## La2GeBi (Cmcm)
r2SCAN+rVV10 results
DOS(E_F): 0.54 per eV per atom

## La2Y3Au2 (C2/m, No. 12)
r2SCAN results
DOS(E_F): 0.93 per eV per atom

## CaCuSn3 (Cmmm, No. 65)
r2SCAN results
DOS(E_F): 0.30 per eV per atom

## ZnIn14Sn (P4/mmm, No. 123)
r2SCAN results
DOS(E_F): 0.43 per eV per atom

## YTe2S (Cmcm, No. 63)
r2SCAN+rVV10 results
DOS(E_F): 0.15 per eV per atom

## LuNiZn4 (P-6m2)
r2SCAN results
DOS(E_F): 0.45 per eV per atom

## MnNiP (P21/m, No. 11)
r2SCAN results
DOS(E_F): 0.38 per eV per atom

## Ba2TaAs3 (Cmcm, No. 63)
r2SCAN+rVV10 results
DOS(E_F): 0.31 per eV per atom

## shandite-type Pd3Pb2Se2
r2SCAN results
DOS(E_F): 0.38 per eV per atom

## Ti2SiAs3 (P-4m2, No. 115)
r2SCAN results
DOS(E_F): 0.29 per eV per atom

## Mn3Pd3Pt2 (Cmmm, No. 65)
r2SCAN results
DOS(E_F): 0.43 per eV per atom

## EuGaGe (P63/mmc, No. 194)
r2SCAN results
DOS(E_F): 0.53 per eV per atom

## Ag2HgGeTe4 (I-42m, No. 121)
r2SCAN+rVV10 results
DOS(E_F): 0.016 per eV per atom

## Ti4Ni3Pd2 (C2/m, No. 12)
r2SCAN results
DOS(E_F): 0.77 per eV per atom

## Sr2Zn4AlSi3 (P-4m2, No. 115)
r2SCAN results
DOS(E_F): 0.21 per eV per atom

## IrVTe4 (Pmn21, No. 31)
r2SCAN+rVV10 results
DOS(E_F): 0.30 per eV per atom

## YIr2GaSi (P4/nmm, No. 129)
r2SCAN results
DOS(E_F): 0.54 per eV per atom

## BaNdCo2O5 (P4/mmm)
r2SCAN+U results
DOS(E_F): 0.11 per eV per atom

## VCrMn2 (P4/mmm)
r2SCAN results
DOS(E_F): 0.34 per eV per atom

## Fe2PtAu (Pmmm, No. 47)
r2SCAN results
DOS(E_F): 0.49 per eV per atom

## BaIrIn2 (Cmcm, No. 63)
r2SCAN results
DOS(E_F): 0.48 per eV per atom

## Sc6Ru7Al16 (Fm-3m, No. 225)
r2SCAN results
DOS(E_F): 0.58 per eV per atom

## Pu4C2Br5 (C2/m, No. 12)
r2SCAN+rVV10 results
DOS(E_F): 0.43 per eV per atom

## MgMnPt2 (Cmmm)
r2SCAN results
DOS(E_F): 0.26 per eV per atom

## LaAg3Ga3 (P21/m, No. 11)
r2SCAN results
DOS(E_F): 0.37 per eV per atom

## NbVMn2 (Pmma, No. 51)
r2SCAN results
DOS(E_F): 0.69 per eV per atom

## Y3AuC2 (P63/mmc, No. 194)
r2SCAN results
DOS(E_F): 0.076 per eV per atom

## Sc3AsTe2 (C2/c, No. 15)
r2SCAN results
DOS(E_F): 0.59 per eV per atom

## TbCoSn2 (P-1, No. 2)
r2SCAN results
DOS(E_F): 0.29 per eV per atom

## Sr2Mg3In4Al (P-4m2)
r2SCAN results
DOS(E_F): 0.35 per eV per atom

## TaBe (Cmcm, No. 63)
r2SCAN results
DOS(E_F): 0.60 per eV per atom

## Y2ScPd5Al2 (P4/mbm, No. 127)
r2SCAN results
DOS(E_F): 0.61 per eV per atom